Simulation summary

Q: What does r²SCAN+rVV10//rev-vdW-DF2 give for the reaction CH3NH* → CH3* + NH* on Sc/Si-terminated ScSi(010) (axes c < a < b) (remark: the same calculation in rev-vdW-DF2 missed its lab check)?
A: The activation barrier from the adsorbed reactant is 1.97 eV.

Q: What does r2SCAN give for an O atom (bonded to 2 In and 1 Ga; 3.08 Å from the defect) at interstitial H (charge +1; as a hydroxyl; nearest metals Ga at 2.5 Å, In at 2.6 Å, In at 2.8 Å, Zn at 2.8 Å and Ga at 2.8 Å) in amorphous InGaZnO4 (remark: not checked against measurements; a learned potential made the glass; without the cell's charged background, about 0.2 eV higher per unit of positive charge; with the core hole its sign may differ)?
A: The initial-state O 1s binding-energy shift (relative to its element's mean in the defect-free film) is -0.14 eV and the initial-state O 1s binding-energy shift (relative to the same atom without the defect) is 0.39 eV.

Task: estimate the r²SCAN+rVV10//rev-vdW-DF2 result for the reaction cyclo[CH(CH(CH3)2)CH2CH2CH(CH3)CH2CH2]* → cyclo[C(CH(CH3)2)CH2CH2CH(CH3)CH2CH2]* + H* on Ru(0001) (remark: the same calculation in rev-vdW-DF2 missed its lab check).
Answer: activation barrier from the adsorbed reactant 0.93 eV and energy of the transition state relative to the gas-phase reactant -0.48 eV

Task: estimate the scalar-relativistic LDA result for an isolated system of one neutral carbon atom and one neutral lead atom (most stable electronic state found, E = 0 for the dissociated atoms) (remark: not checked against measurements).
Answer: interaction energy (0.5 Å apart) 803.5 eV, interaction energy (0.6 Å apart) 451.2 eV and interaction energy (0.7 Å apart) 260.9 eV

Q: What does ωB97X-D3(BJ) give for gaseous Sb(CF3)Cl2⁺ (doublet, cation of: dichloro(trifluoromethyl)antimony)?
A: The zero-point energy is 0.442 eV, the lowest harmonic wavenumber is 20 cm-1 and the highest harmonic wavenumber is 1378 cm-1.

Q: What does r2SCAN give for Ir (space group Fm-3m) (in uniaxial strain normal to (100), lateral lattice held)?
A: The distance between the Ir-Ir neighbours that the load stretches most (at 0% tensile strain) is 2.718 Å, the distance between the Ir-Ir neighbours that the load stretches most (at 1.2% tensile strain) is 2.734 Å, the distance between the Ir-Ir neighbours that the load stretches most (at 3% tensile strain) is 2.759 Å, the distance between the Ir-Ir neighbours that the load stretches most (at 6% tensile strain) is 2.800 Å and the distance between the Ir-Ir neighbours that the load stretches most (at 9% tensile strain) is 2.843 Å.

Q: What does r²SCAN-D4//ωB97X-D3(BJ) give for the dissociative (e,2e) ionization of gas-phase AlH2(SH) to SH⁺ and neutral AlH2 (remark: not checked against measurements)?
A: The thermochemical threshold energy at 0 K is 14.37 eV.

Task: estimate the PBEsol with a finer k-mesh on r²SCAN+rVV10 geometries result for a shorted capacitor of wurtzite AlN (0001) between Al(001) electrodes (8 cation planes thick, fcc Al strained to fit the film, abrupt single-domain model) (remark: the same calculation in HSE06 missed its lab check; an electrode reconstructed).
Answer: electron barrier (interface that the polarization points away from) 1.86 eV, electron barrier (interface that the polarization points toward) 1.88 eV, hole barrier (interface that the polarization points away from) 2.37 eV and hole barrier (interface that the polarization points toward) 2.34 eV

Task: estimate the ωB97M-V//ωB97X-D3(BJ) result for the gas-phase dissociation TiCp2Cl⁺ → TiCpCl⁺ + Cp (remark: not checked against measurements).
Answer: dissociation energy at 0 K 3.46 eV

Q: What does ωB97M-V/SMD//B3LYP-D4 give for the second transition state in the aqueous cleavage of the B-O bond of BF2-OSi(OH)3 (a cluster model of borosilicate glass) by water (3 further explicit waters, in pure water, associative path; at this point: 3 H transfers)?
A: The B-O Wiberg bond order (bond to the leaving group) is 0.61, the intrinsic atomic orbital charge on the central B is 1.03 e and the intrinsic atomic orbital charge on the leaving O is -0.81 e.

Task: estimate the r²SCAN+rVV10 result for the reaction Si2H6(g) → SiH3* + SiH3* (dissociative adsorption; the two halves go to the two atoms of one dimer) at whichever two nearby dimer atoms give the lowest path (bare Ge and bare Ge) on clean Ge(001)-(2×1) under −1.5% biaxial strain (2.48 nm² slab cell).
Answer: length of the new Si-Ge bond in the product (shorter of two) 2.37 Å and length of the new Si-Ge bond in the product (longer of two) 2.38 Å

Task: estimate the transition-state theory on ωB97M-V//r²SCAN+rVV10 result for the reaction [C2H3O2]* + HfCp(OMe)3 → OMe* + [C2H3O2]Hf(C5H5)(OMe)2 (HfCp(OMe)3 = (cyclopentadienyl)trimethoxohafnium) at a full inhibitor layer of acetic acid (bound by AcOH + OH* → C2H3O2* + H2O; 3.4 per nm²) on amorphous SiO2 with 4.1 OH/nm² (1.45 nm² periodic slab, gas held at 10 Pa) (remark: not checked against measurements; one patch of a glass that a learned potential made; the slab has a lower form; with estimated vibrations).
Answer: log10 of the net rate per site in s⁻¹, ignoring competing reactions (150 °C) -3.7, log10 of the net rate per site in s⁻¹, ignoring competing reactions (250 °C) -4.0 and log10 of the net rate per site in s⁻¹, ignoring competing reactions (350 °C) -4.2

Q: What does r²SCAN on r²SCAN+rVV10 geometries give for a C atom (in C2F3O2; bonded to 2 O and C) of the adsorbed product of the step OH* + CF3COOH → O2CCF3* + H2O on hydroxylated m-HfO2(-111) with terminal and bridging OH coverages of 2.3 and 2.3 nm⁻² (adsorbed at a surface density of 0.76 × 10¹⁴ per cm²) (remark: the product may have lower forms)?
A: The Bader charge of C (ground state) is 1.77 e.

Q: What does r²SCAN-D4//ωB97X-D3(BJ) give for the gas-phase ion-pair formation e⁻ + BCl2(dmp) → BCl2⁻ + dmp⁺ (rearranged) + e⁻ (dmp: 3-dimethylaminopropyl) (remark: not checked against measurements)?
A: The thermochemical threshold energy at 0 K is 8.98 eV.

Q: What does r²SCAN+rVV10 give for the etch step (*Ge)(*Si)(*SiF)SiF → the surface without it + SiF2(g) (SiF2 leaving, with its neighbour's F; Ge in place of one of the site's Si neighbours) on (2×1)-reconstructed Si(100) carrying one F on every dimer atom (lateral cell area of 1.18 nm²) (remark: for the first to leave a perfect terrace)?
A: The zero-point correction to the reaction energy (to the separated products) is -0.13 eV.

Q: What does r2SCAN give for an In atom (bonded to 5 O; 3.94 Å from the defect) at interstitial H (charge -1; as a hydroxyl; nearest metals Zn at 2.4 Å, Ga at 2.9 Å, In at 2.9 Å, In at 2.9 Å and In at 3.0 Å) in a-InGaZnO (In:Ga:Zn = 2:1:1) (remark: such values missed their lab check, which had only other elements; a learned potential made the glass; it may ionize in a larger cell; metals trap two of the electrons, and in HSE06 such forms are almost never as stable as charge +1)?
A: The quadrupole coupling C_Q of ¹¹⁵In is -320 MHz and the field-gradient asymmetry η is 0.17.